Computed values

originally bare rutile-type SnO2(110) slab with 2.3 O nm⁻² removed and 2 Cl added in place of each, 1.29 nm² cell; r²SCAN+rVV10 (remark: from a provisional projection; sensitive to the slab's thickness); ⟨ICOHP⟩ of Cl–Sn bonds, added Cl bound to 2 Sn -3.80 eV; average Cl–Sn ICOBI of added Cl atoms coordinated to 2 Sn 0.49